Simulation summary

r2SCAN run on a-InGaZnO₄ obtained at a quenching rate of 3 K ps⁻¹, O atom (bonded to 3 In; 3.73 Å from the defect) at interstitial H (charge -1; as H on metal; nearest metals In at 1.8 Å, Zn at 1.9 Å, Zn at 2.1 Å, Zn at 2.3 Å and In at 3.2 Å) (remark: not checked against measurements; a learned potential made the glass; usually not the lowest form at this charge; includes a lasting rearrangement of the glass; without the cell's charged background, about 0.2 eV higher per unit of positive charge; with the core hole its sign may differ) finished: initial-state O 1s binding-energy shift (relative to its element's mean in the defect-free film) = -0.48 eV, initial-state O 1s binding-energy shift (relative to the same atom without the defect) = 0.09 eV